When TlBr2I in P63/mmc is calculated with PBEsol, the calculated widest gap near the Fermi level is 1.625 eV and the calculated gap between filled and empty levels is 1.625 eV.
When B8 aluminum phosphide is calculated with r2SCAN+SOC, the density of states within about 0.4 eV of the Fermi level is 0.150 states/eV per atom.
When Fr2ZnCdSb2 in Amm2 is calculated with PBEsol, the volume is 38.5 Å³/atom.
When ZrZn3(0001) in P6_3/mmc, no. 194 (10.8 Å film) is calculated with r2SCAN+SOC, the density of states within about 0.2 eV of the Fermi level is 0.592 states/eV per atom.
We ran r2SCAN on a Nb dopant on an Ir site (NbIr) in ZnIrF6 in R-3, no. 148 (1 in 4) and found that its lattice constant a is 5.013 Å, its lattice constant c is 13.87 Å, its mean distance from the doped site to its 6 nearest neighbours is 1.902 Å and its change in volume per atom is 1.177 %.
We ran TM on a (101)-oriented film of MoSi2 (molybdenum disilicide) (about 12 Å thick, with Ge for the outermost Si) and found that its work function is 4.88 eV.
When a neutral Li interstitial in CsICl6 in R-3m (32-atom cell, from the pure elements) is calculated with PBEsol (remark: doubtful: the cell's symmetry or starting geometry may have kept it from a lower structure), the defect formation energy is -2.30 eV.
When Hf6GaSb2(10-10) in P-62m, no. 189 (19.4 Å film) is calculated with r2SCAN+D3(BJ)-ATM, the work function is 3.86 eV.